Co(VO)2(PO4)2·4H2O (P-1, No. 2) | r2SCAN+U | total magnetic moment per atom: 0.0 μB per atom
Co2Ni5Pd4 (C2/m, No. 12) | r²SCAN | total magnetic moment per atom: 0.8 μB per atom
Ca2AuBi (P4/mmm, No. 123) | r2SCAN+rVV10 | D(EF): 0.27 per eV per atom
C8H4FNO2 (P2_1/c, No. 14) | r2SCAN+rVV10 | CBM effective mass: 13.00 mₑ
Ca2CrAsO6 (P2_1/m, No. 11) | r2SCAN+U | shortest As–O distance: 1.81 Å | shortest Cr–O distance: 1.92 Å | shortest Ca–O distance: 2.31 Å
MgIn2SnO6 (R3, No. 146) | r2SCAN+SOC | SOC-induced valence-band spin splitting: 7 meV | conduction-band spin splitting: 0.00 meV
CoMn2Br6 (C2/m) | r2SCAN+U+rVV10 | average Bader volume of Co: 11.7 Å³ | average Bader volume of Mn: 12.1 Å³ | average Bader volume of Br: 33.3 Å³
Sc8SnS4 (I4/m, No. 87) | r²SCAN | Sc 3d orbital occupancy per atom: 2.0 | occupied Sc 3d band centre relative to EF: -2.07 eV | Sn 5s orbital occupancy per atom: 1.5 | occupied Sn 5s band centre relative to EF: -7.81 eV | Sn 5p orbital occupancy per atom: 3.3 | occupied Sn 5p band centre relative to EF: -2.60 eV
NpCu2Ge2 (I4/mmm, No. 139), Np-237 Mossbauer data | r²SCAN | isomer shift (IS) at the Np site relative to NpAl2: 21 mm/s
W2TeSe3 (P3m1, No. 156) | r2SCAN+rVV10 | W 5d orbital occupancy per atom: 5.0 | centre of gravity of the occupied W 5d states with respect to the top of the valence band: -3.08 eV | Te 5s orbital occupancy per atom: 1.8 | centre of gravity of the occupied Te 5s states with respect to the top of the valence band: -11.59 eV | Te 5p orbital occupancy per atom: 4.1 | centre of gravity of the occupied Te 5p states with respect to the top of the valence band: -3.55 eV
Cs2Y2US6 (C2/m) | HSE06 | calculated smallest valence-to-conduction band separation at the same k-point: 2.84 eV
GaAl(PO4)2 (C2, No. 5) | r²SCAN | P 3p orbital occupancy per atom: 1.0 | centre of gravity of the occupied P 3p states with respect to the top of the valence band: -4.98 eV | O 2p orbital occupancy per atom: 5.1 | centre of gravity of the occupied O 2p states with respect to the top of the valence band: -2.56 eV